| formula | method | Zn-Ge distance (centre to ligand) [Å] | Zn-Cl distance (centre to ligand) [Å] | intrinsic atomic orbital charge on the central Zn [e] | Bader charge on the central Zn [e] |
|---|---|---|---|---|---|
| gaseous Zn(GeH3)Cl | PBE0-D3(BJ) | 2.352 | 2.099 | 1.12 | 0.67 |